Simulation summary

In1 Sc1 Te3 [Cmc2₁, orthorhombic] / G0W0 from r2SCAN (with r2SCAN's spin-orbit coupling added) / calculated Eg,dir − Eg (G0W0+SOC) 0.10 eV
AgZn2InTe4 [I-42m] / G0W0 from r2SCAN (with r2SCAN's spin-orbit coupling added) / calculated Eg,dir − Eg (G0W0+SOC) 0.00 eV
Ca1 O6 Sn1 Ti2 [Amm2, orthorhombic] / G0W0 from r2SCAN (with r2SCAN's spin-orbit coupling added) / calculated Eg,dir − Eg (G0W0+SOC) 0.00 eV
Ag2ZnSnS4 [I-42m] / G0W0 from r2SCAN (with r2SCAN's spin-orbit coupling added) / calculated Eg,dir − Eg (G0W0+SOC) 0.00 eV
O8 Si1 Sn6 [F4̄3m, cubic] / G0W0 from r2SCAN (with r2SCAN's spin-orbit coupling added) / calculated Eg,dir − Eg (G0W0+SOC) 0.31 eV
Ag2 Mg1 Si1 Te4 [I4̄2m, tetragonal] / G0W0 from r2SCAN (with r2SCAN's spin-orbit coupling added) / calculated Eg,dir − Eg (G0W0+SOC) 0.00 eV
wolframite-type scandium tantalate / G0W0 from r2SCAN (with r2SCAN's spin-orbit coupling added) / calculated Eg,dir − Eg (G0W0+SOC) 0.00 eV
BaNb2O6 [Pmma] / G0W0 from r2SCAN (with r2SCAN's spin-orbit coupling added) / calculated Eg,dir − Eg (G0W0+SOC) 0.62 eV
Be1 Hg1 Te2 [I4̄2d, tetragonal] / G0W0 from r2SCAN (with r2SCAN's spin-orbit coupling added) / calculated Eg,dir − Eg (G0W0+SOC) 0.00 eV
LuBiO4 [P2/c] / G0W0 from r2SCAN (with r2SCAN's spin-orbit coupling added) / calculated Eg,dir − Eg (G0W0+SOC) 0.05 eV
AgAlTe2 [I-42d] / G0W0 from r2SCAN (with r2SCAN's spin-orbit coupling added) / calculated Eg,dir − Eg (G0W0+SOC) 0.00 eV
ilmenite-type zinc metagermanate / G0W0 from r2SCAN (with r2SCAN's spin-orbit coupling added) / calculated Eg,dir − Eg (G0W0+SOC) 0.22 eV